Computed values

| Formula | System | Functional | Remark | Result |
|---|---|---|---|---|
| Mo(110), with half a layer of O in threefold hollows (2×1) | As atom (in AsH; bonded to H, and to 3 Mo of the surface) of reacted AsH3 (split into AsH (on Mo) and 2 × H (on Mo)), coverage 0.89 per nm² | RPBE ΔSCF on r2SCAN+rVV10 geometries | not checked against measurements; other products may be lower | As 3d5/2 binding energy shift relative to As bonded to 3 H in gas-phase AsH3, with the work function of the adsorbate-free surface added -3.57 eV |
| GaAs(100)-(2×2), ending in As dimers with one H each | surface As atom (bonded to 2 Ga and As; level with the surface's top heavy atom; one of 4 alike) | PBEsol ΔSCF on r2SCAN+rVV10 geometries | its lab check passed, but had no case like this | As 3d5/2 binding energy shift relative to the substrate peak 0.07 eV |
| bare Ru(0001) | As atom (bonded to 3 Ru of the surface) of reacted AsH3 (split into As (on Ru) and 3 × H (on Ru)), coverage 0.99 per nm² | r2SCAN ΔSCF on r2SCAN+rVV10 geometries | not checked against measurements; other products may be lower | As 3d5/2 binding energy shift relative to As bonded to 3 H in gas-phase AsH3, with the work function of the adsorbate-free surface added -3.72 eV; initial-state component of the As 3d5/2 XPS chemical shift with respect to As coordinated by 3 H in gaseous AsH3, after addition of the adsorbate-free substrate's work function 0.63 eV; relaxation contribution to the As 3d5/2 chemical shift relative to As bonded to 3 H in the free AsH3 molecule, after addition of the adsorbate-free substrate's work function -4.35 eV |
| pristine cobalt (0001) substrate | As atom (bonded to 3 Co of the surface) of reacted AsH3 (split into As (on Co) and 3 × H (on Co)), coverage 1.19 per nm² | RPBE ΔSCF on r2SCAN+rVV10 geometries | not checked against measurements; other products may be lower | As 3d5/2 binding energy shift relative to As bonded to 3 H in gas-phase AsH3, with the work function of the adsorbate-free surface added -3.89 eV |
| gaseous arsenic trichloride (AsCl3) | As atom (bonded to 3 Cl), isolated molecule | RPBE ΔSCF on r2SCAN+rVV10 geometries | its lab check passed, but lacked some of these elements | As 3d5/2 CLS relative to As coordinated to 3 H in an isolated AsH3 molecule 2.32 eV |
| clean (001) face of TiSi2 in the C54 structure | As atom (bonded to 3 H, and to Ti of the surface) of intact adsorbed AsH3, coverage 0.64 per nm² | PBEsol ΔSCF on r2SCAN+rVV10 geometries | not checked against measurements; the thin slab distorts; the surface is metastable, as it has a lower form; at best metastable, as a reacted form is lower | As 3d5/2 binding energy shift relative to As bonded to 3 H in gas-phase AsH3, with the work function of the adsorbate-free surface added -2.18 eV |